1. K₂ScTlI₆ [No. 146], Br_I defect (site 2 of 2), site fraction 1/24: RS-DDH theoretical width of the largest electronic gap close to EF 4.353 eV, theoretical energy gap between occupied and unoccupied states 4.353 eV
2. Cs₂IrClBr₅ [No. 107], Vac_Br⁰ defect (site 1 of 2), 36-atom simulation cell: HSE06 near-Fermi-level density of states (DOS, window half-width ≈ 0.4 eV) 0.233 states/eV per atom, spin polarisation near the Fermi level -21.39 %, total spin magnetic moment of the cell 2.996 μB, largest on-site spin moment 0.668 μB
3. AgCu₅ [No. 123]: PBEsol bulk elastic modulus 156 GPa
4. TlFeBr₃(001) slab [No. 62], t_film = 22.6 Å: HSE06 ⟨dNN⟩ 2.725 Å, vertical distance between the film's topmost and bottommost nuclei 21.41 Å, minimum distance between any two atoms 2.509 Å
5. La4RuIr [Cmmm], (100) surface, 4.7 Å film: HSE06 (remark: doubtful) near-Fermi-level density of states (DOS, window half-width ≈ 0.2 eV) 0.775 states/eV per atom
6. Mo₂Ir₃B₅ [No. 44], Vac_Ir⁰ defect (4-fold site), 50 atoms per supercell, pure elements as reference: PET-OMat-S (machine-learned potential) defect formation energy 3.02 eV
7. TiCr₂, (10-10) slab, approx. thickness 8 Å, Mn instead of the outermost Cr: PBEsol ⟨dNN⟩ 2.454 Å, height difference Δz between the highest and lowest atoms 6.974 Å, shortest interatomic distance between a substituted site and the remainder of the film 2.368 Å
8. Ca₆ZrSe₈ [No. 225], Caᵢ⁰ defect, 30-atom simulation cell: HSE06 theoretical energy gap between occupied and unoccupied states 0.000 eV
9. MgHg₂Zn₂Te₅(11-20) slab [No. 160], t_film = 4.5 Å: HSE06 ⟨dNN⟩ 2.652 Å, vertical distance between the film's topmost and bottommost nuclei 2.940 Å, minimum distance between any two atoms 2.583 Å
10. Sr₂Ta₂O₇ [No. 12]: PBEsol (remark: without LO-TO splitting) ω_max(Γ) 874 cm-1
11. SrLuCuSe₃ [No. 63], Zr_Lu defect, site fraction 1/6: PBE0-1/3 (remark: doubtful) theoretical width of the largest electronic gap close to EF 2.058 eV
12. V₃Mo₃Sb₂ [No. 155]: r²SCAN+SOC (remark: doubtful: it includes the strain energy of another functional's geometry) heat of formation -0.15 eV/atom
13. Pt₂CuAl [No. 139]: PBEsol average volume per atom 13.6 A^3/atom
14. SnGe₆S₃Te₄ [No. 8], Vac_S⁰ defect (next to 3 Ge), 28 atoms per supercell, pure elements as reference: PBEsol defect formation energy 1.67 eV
15. La₂Ni₃IrSn₄ [No. 115], Vac_La⁰ defect, 30-atom simulation cell: r2SCAN near-Fermi-level density of states (DOS, window half-width ≈ 0.4 eV) 0.627 states/eV per atom
16. ordered Sn₀.₃₇₅Ge₀.₃₇₅Si₀.₂₅ [No. 160], Vac_Si⁰ defect (site 2 of 2), 32 atoms per supercell, pure elements as reference: r2SCAN (remark: doubtful: a label or description may not fit the structure that was computed) defect formation energy 1.16 eV
17. Y₃PdZn₂ [No. 123], Vac_Zn⁰ defect, 24-atom simulation cell: r2SCAN near-Fermi-level density of states (DOS, window half-width ≈ 0.4 eV) 0.688 states/eV per atom
18. La₅Si₃O [No. 193], B_O defect, site fraction 1/4: SevenNet-l3i5 (machine-learned potential) ΔE_sub 6.76 eV
19. rock-salt CaPo: r2SCAN bulk elastic modulus 36 GPa
20. CsAuF₄ [No. 12], Pt_Au defect (site 2 of 2), site fraction 1/4: DD-r²SCANH theoretical energy gap between occupied and unoccupied states 5.190 eV, total spin magnetic moment of the cell 1 μB, largest on-site spin moment 0.666 μB
21. Ca₂MgO₃(001) slab [No. 71], t_film = 14.6 Å: LDA (remark: doubtful: it includes the strain energy of another functional's geometry) γ_surf 1.66 J/m²
22. Ga2AlAs3 [Cc]: HLE16 electron band mass 0.08 m_e
23. orthorhombic Ti₃Sn(010) slab, t_film = 5.2 Å: HSEsol (remark: doubtful: it includes the strain energy of another functional's geometry) γ_surf 1.91 J/m²
24. Rh₆Al₂B [No. 225], Cd_Al defect, site fraction 1/8: HSE06 ΔE_sub 2.28 eV
25. Y₂Pt₂Sn [No. 127], Ag_Pt defect, site fraction 1/12: PET-OMat-S (machine-learned potential) ΔE_sub 1.44 eV
26. beta1-Ni₃Si, In_Ni defect, site fraction 1/24: r²SCAN+rVV10 ΔE_sub 2.05 eV
27. ScTi₂Ga₄ [No. 139], Vac_Ga⁰ defect, 28 atoms per supercell, pure elements as reference: HSE06 (remark: doubtful: it includes the strain energy of another functional's geometry) defect formation energy 2.39 eV
28. CaGa₄O₇ [No. 15], Ge_Ga defect (site 1 of 2), site fraction 1/8: r2SCAN ΔE_sub 2.62 eV
29. Ca3Ag2Zn [P4/mmm], (101) surface, 13.8 Å film: HSE06 theoretical band gap Eg 0.00 eV
30. Sc₄AgIn₂Ga [No. 166]: PET-OMAD-S (machine-learned potential) Voigt–Reuss–Hill shear modulus 19.82 GPa, Young's modulus E in the Hill approximation 54.71 GPa, C11 132.5 GPa, C12 57.21 GPa, C13 38.20 GPa, C33 152.3 GPa
31. ZrSnSe₄ [No. 36], 2D form, 3L: HSE12s theoretical minimum direct band gap 1.202 eV
32. Mg₃PdAu [No. 63]: r²SCAN+rVV10 (remark: doubtful: it includes the strain energy of another functional's geometry) heat of formation -0.55 eV/atom